Calculated properties

At the HSE06 on r²SCAN geometries level, a Ga atom (bonded to 4 O; 2.93 Å from the defect) (the lower in coupling of 2 such) at an O vacancy holding one H (charge -1; as H on metal; the missing O was bonded to 2 Ga and 1 Zn; nearest metals Ga at 1.4 Å, Ga at 2.1 Å, Zn at 2.6 Å, Ga at 2.9 Å and Ga at 3.1 Å) in amorphous In-Ga-Zn-O (In:Ga:Zn = 1:2:1) (remark: such values missed their lab check; a learned potential made the glass; it may ionize in a larger cell; metals trap two of the electrons, and in HSE06 such forms are almost never as stable as charge +1) shows a ⁷¹Ga quadrupolar coupling constant C_Q of 11.0 MHz.